Simulation summary

Calculations on Rb₃TaPoSe₃ (R3m, rhombohedral) with r2SCAN+rVV10 yield a formation energy per atom of -1.16 eV per atom.
With r2SCAN+rVV10, we obtain for RbTbSnBr₆ (P312, trigonal) a formation energy per atom of -1.66 eV per atom.
Calculations on LaScO3 (P63/mmc) with r2SCAN yield a formation energy per atom of -3.73 eV per atom.
Calculations on Ir₄InSb₁₂ (Im3̄, cubic) with r2SCAN yield a formation energy per atom of -0.34 eV per atom.
Calculations on Ni₃Zn₂Al (P4/mmm, tetragonal) with r2SCAN yield a formation energy per atom of -0.39 eV per atom.
Calculations on CoC₃₄O₄ (R3̄m, rhombohedral) with r2SCAN+rVV10 yield a formation energy per atom of 0.17 eV per atom.
Calculations on Y10RuZn3 (P63/mmc) with r2SCAN yield a formation energy per atom of -0.25 eV per atom.
With r2SCAN, we obtain for RhPt₃In₂ (Pmc2₁, orthorhombic) a formation energy per atom of -0.42 eV per atom.
With r2SCAN, we obtain for Mg2Pd8As (Immm) a formation energy per atom of -0.45 eV per atom.
Calculations on RuGa₃ (P4₂/mnm, tetragonal) with r2SCAN yield a formation energy per atom of -0.40 eV per atom.
With r2SCAN, we obtain for VRh (Cmmm) a formation energy per atom of -0.42 eV per atom.
With r2SCAN, we obtain for SrCa2Cu9 (R-3m) a formation energy per atom of -0.07 eV per atom.